First-principles data

With ωB97M-V/SMD//B3LYP-D4, we obtain for aqueous-phase Si-C bond scission by acidic hydrolysis (H₃O⁺) in the Si(OH)₃-CH₂SiH₃ cluster model of SiC or SiCO (microsolvated by 3 additional H2O, c(etchant) = 1 mol/L, dissociative path) (remark: this method missed its lab check; probably too high, as the hydronium must stay beside the bond) an electronic energy of the reactant complex relative to the separated reactants of -40.6 kJ/mol, an electronic energy of the first transition state relative to the separated reactants (H transfer) of 99.8 kJ/mol, an electronic energy of the first intermediate relative to the separated reactants (with the bond whole) of 80.6 kJ/mol, an electronic energy of the second transition state relative to the separated reactants (Si-C breaks and H transfer) of 93.1 kJ/mol, an electronic energy of the second intermediate relative to the separated reactants (with the bond broken and nothing in its place) of 71.9 kJ/mol and an electronic energy of the third transition state relative to the separated reactants (H transfer) of 73.3 kJ/mol.
Calculations on Co* on Co/Si-terminated CoSi(100) (in-plane cell area 1.17 nm²) with rev-vdW-DF2 yield a work function (0.9 per nm²) of 4.65 eV, a mean Bader charge per adsorbate (0.9 per nm²) of -0.26 e, a work function (20.5 per nm²) of 5.01 eV, a mean Bader charge per adsorbate (20.5 per nm²) of -0.06 e, a work function (23.0 per nm²) of 5.00 eV and a mean Bader charge per adsorbate (23.0 per nm²) of -0.05 e.
With ωB97M-V//ωB97X-D3(BJ), we obtain for SiI₃⁻ formation by gas-phase elimination of atomic F from SiFI₃⁻ (remark: not checked against measurements) a dissociation energy at 0 K of 4.45 eV.
With r2SCAN ΔSCF, we obtain for the Zr_Hf–Oᵢ complex in monoclinic HfO₂ (charge -2, atom: Hf with 8 O at 2.05 to 2.36 Å, 2.1 Å from the defect) (remark: such values missed their lab check, which had only other elements; the frozen core may make Hf's shifts 10 to 20% too large) a core-level Hf 4f binding-energy shift (relative to the perfect crystal) of -0.64 eV, an initial-state part of the Hf 4f shift (relative to the perfect crystal) of -0.57 eV and a final-state (screening) part of the Hf 4f shift (relative to the perfect crystal) of -0.07 eV.
With r2SCAN meta-GGA, we obtain for Al on Re's site paired with one Re vacancy in Re2Al (I4/mmm) (remark: this method missed its lab check on diffusion in compounds; uses lower magnetic states in which it wasn't relaxed) an effective formation energy (stoichiometric crystal at 300 °C) of 3.07 eV.
Calculations on tetrakis(dimethylamido)hafnium adsorbed on a full inhibitor layer of acetic acid (bound by AcOH + NH2* → C2H3O2* + NH3; 4.3 per nm²) on amorphous Si3N4 with 4.3 NH2 and 4.3 NH per nm² (1.16 nm² cell, gas at 10 Pa) with transition-state theory on optB88-vdW//r2SCAN+rVV10 (remark: not checked against measurements; one patch of a glass that a learned potential made; the slab has a lower form; with estimated vibrations) yield a log10 of the equilibrium fractional coverage by the intact molecule, ignoring reactions (250 °C) of -5.6.
Calculations on the etch step (*Ge)2SiCl2 + HCl(g) → (*Ge)SiCl3 + *GeH (HCl breaking the Si-Ge back bond; once the site has reacted with 1 Cl2; Ge in place of three of the site's Si neighbours) on silicon (100)-(2×1) with a single chlorine on each dimer atom (surface area of 1.18 nm² per cell) with RPBE//r2SCAN+rVV10 (remark: r2SCAN+rVV10 missed its lab check on barriers; a lower path may exist; includes the strain of a crowded layer) yield an activation barrier (from the adsorbed state) of 2.24 eV, a transition-state energy (relative to the separated reactants) of 2.32 eV, a reverse barrier of 1.70 eV and an overall barrier (largest rise from any state to a later one) of 2.32 eV.
Calculations on F-covered Mo(100) at a coverage of 20.2 F atoms/nm², starting from the clean surface (surface area of 0.79 nm² per cell) with rev-vdW-DF2//r2SCAN+rVV10 (remark: a rebuilt layer, which a real surface needn't reach; r2SCAN+rVV10 missed its lab check on level shifts; r2SCAN+rVV10's magnetism here may be an artefact) yield a work function of 6.35 eV and a change in work function from the unmodified surface of 1.99 eV.
With DFT (PBEsol), we obtain for a CuInP2S6-type monolayer of CuInP2Se6 at the transition state of uniform reversal with its dipole like the polar form's (the polar form is taken with its dipole pointing up, in an applied vertical field D/ε0, positive upward, atoms held fixed) (remark: not checked against measurements) an energy relative to its polar form at 2 V/nm of 72.84 meV per 10-atom cell.
With r2SCAN meta-GGA, we obtain for the ISF lying in the (111) plane of cubic Rh (Fm3̄m) (ε_∥ = +2% (biaxial, in-plane, tension positive)) (remark: rough) an expansion normal to the fault of -0.02 Å.
Calculations on the orthorhombic Rh₂Si (1 0 0) surface (Pnma) (outer planes as cut: Rh/Rh/Rh/Si at depths of 0.0/0.3/1.0/1.3 Å, axes: 5.5 × 3.9 × 7.4 Å) with RPBE//rev-vdW-DF2 (remark: not checked against measurements) yield a surface energy (at mid-range chemical potentials) of 2.09 J/m2.
Calculations on the gas-phase reaction TiCp2(OEt)2 → TiCp2(OEt) + OEt with r2SCAN-D4//PBE0-D3(BJ) (remark: not checked against measurements) yield a bond dissociation enthalpy at 298 K of 286.5 kJ/mol.
With r2SCAN meta-GGA, we obtain for a near-interface interstitial H atom in the Al₂O₃-on-GaN(0001) stack (0.8 Å into the GaN from interface 2, the N face, (000-1), of GaN against Al2O3, bonded to 1 N at charge +1, bonded to 3 Al at charge -1, Fermi level at the VBM of GaN, against H2 molecules) (remark: one site in one model; its depth differs with its charge; not checked against measurements) a formation energy (charge -1) of 3.26 eV.
Calculations on Ge–N bond cleavage in Ge(OH)₃-NHGe(OH)₃ (a cluster model of an oxidized germanium nitride surface) by HF in aqueous solution (3 extra explicit H2O, [etchant] = 1 M, associative alternative to the lowest pathway found) with PBE0-D3(BJ)/SMD//B3LYP-D4 (remark: this method missed its lab check) yield a Gibbs energy barrier at 25 °C (largest rise from the reactants or any minimum reached first) of 31.8 kJ/mol.
With DD-r2SCAN, we obtain for the Hᵢ–Oᵢ complex in monoclinic InGaZnO₄ (P2/m) (no cation disorder, net spin moment 0 μB in charge state +1 and 1 μB in charge state 0, charge state +1 being a metastable configuration) (remark: a lower electronic state was found; one charge is never the lowest (negative U); one vibration describes it poorly; from an extrapolated curve; such values missed their lab check) a Huang Rhys factor (charge 0, from the geometry of charge +1) of 150.
Calculations on the Mo₃Si(110) slab with one Ti atom substituted at the Mo site 1.5 Å below its Si-terminated surface with RPBE on rescaled rev-vdW-DF2 geometries (remark: the same calculation in rev-vdW-DF2 missed its lab check on pure metals) yield a substitution energy (Ti taken from solid Ti, Mo returned to solid Mo) of -0.71 eV and a segregation energy (from the like site 4.1 Å deep, negative if this site is favored) of 0.04 eV.
With r2SCAN ΔSCF on r2SCAN+rVV10 geometries, we obtain for a Zn atom (bonded to 2 C, and to 2 Si and 2 Ti of the surface) of intact adsorbed ZnEt2 on clean (001) face of TiSi₂ in the C54 structure (0.64 nm⁻² coverage) (remark: not checked against measurements; the thin slab distorts; the surface is metastable, as it has a lower form) a core-level Zn 2p3/2 binding-energy shift (relative to Zn bonded to 2 C in gaseous ZnEt2, after adding the adsorbate-free surface's work function) of -3.18 eV, an initial-state part of the Zn 2p3/2 shift (relative to Zn bonded to 2 C in gaseous ZnEt2, after adding the adsorbate-free surface's work function) of 0.36 eV and a final-state (screening) part of the Zn 2p3/2 shift (relative to Zn bonded to 2 C in gaseous ZnEt2, after adding the adsorbate-free surface's work function) of -3.54 eV.
Calculations on the band of the bend of OH bonded to Hf and Si (mixed with the torsion of OH bonded to Si; the lower in wavenumber of 2 such; one mode per cell) at the reacting site before the step O-H* + (O)2HfCl2* → (O)3HfCl* + HCl (earlier: HfCl4 binds at O-H and loses Cl as HCl, then the grafted group loses Cl as HCl to another O-H) on amorphous SiO2 with 4.1 OH per nm² (1.5 nm² cell) with r2SCAN+rVV10 (remark: not checked against measurements; one small patch, and a learned potential made the glass; less sure, as it couples to atoms that were held) yield an infrared intensity (per cell, field normal to the surface) of 19 km/mol.
Calculations on an N atom (bonded to 3 C and Al) of intact adsorbed AlH3(NMe3) on Ru(0001) with one hcp-bound O atom per four top-layer Ru atoms (2×2 periodicity) (0.99 nm⁻² coverage) with r2SCAN ΔSCF on r2SCAN+rVV10 geometries (remark: not checked against measurements; at best metastable, as a reacted form is lower; the hole is probably overscreened in this small cell) yield a core-level N 1s binding-energy shift (relative to N bonded to 3 C and Al in gaseous AlH3(NMe3), after adding the adsorbate-free surface's work function) of -1.17 eV and a final-state (screening) part of the N 1s shift (relative to N bonded to 3 C and Al in gaseous AlH3(NMe3), after adding the adsorbate-free surface's work function) of -1.53 eV.
Calculations on Ga on In's site next to interstitial H in bixbyite In2O3 (Ia-3) (charge +1, C1 symmetry, local vibrational mode: the 2nd highest of 4, a bend or wag of H across its bond to O) with HSE06 at r2SCAN's lattice yield a harmonic wavenumber of 1024 cm-1.
Calculations on 2H-WSe₂ (P63/mmc) with 6.25% of the Se atoms replaced by N (2.0×10²¹ cm⁻³) (neutral dopants periodically arranged in the layered bulk, cell fixed to the undoped r2SCAN+rVV10 one, spin-orbit interaction omitted) with r2SCAN on r2SCAN+rVV10 geometries (remark: not checked against measurements; its carriers are neither clearly free nor bound) yield a shift of the conduction band edge on doping (aligned at the host's cores) of 0.161 eV, a spectral weight kept by the conduction band edge of 84 % and a share of the conduction band edge on N of 0.6 %.
Calculations on the point defect N_O in orthorhombic ZrO₂ (Pca2₁) (Wyckoff 4a site with 3 Zr + 1 O neighbours, mean distance 2.23 Å, chemical potentials set to the elemental phases) with rev-vdW-DF2 with HSE06 band edges (remark: not checked against measurements) yield a formation energy with Fermi level in mid gap of 4.55 eV and a most stable charge with Fermi level in mid gap of -1 e.
With CCSD(T)//ωB97X-D3(BJ), we obtain for the gas-phase dissociation HfF(OH)2 → Hf(OH)2 + F (remark: not checked against measurements) a bond dissociation energy at 0 K of 6.56 eV.
Calculations on an O atom (bonded to 1 In and 2 Ga; 1.74 Å from the defect) at interstitial H (charge -1; as a hydroxyl; nearest metals Zn at 2.4 Å, In at 2.7 Å, In at 2.8 Å, Ga at 2.8 Å and Ga at 3.0 Å) in a-InGaZnO (In:Ga:Zn = 1:3:2) with LAK on r2SCAN geometries (remark: such values missed their lab check; a learned potential made the glass; it may ionize in a larger cell; metals trap two of the electrons, and in HSE06 such forms are almost never as stable as charge +1; the sign means little, as η is near 1) yield a quadrupole coupling C_Q of ¹⁷O of -3.36 MHz.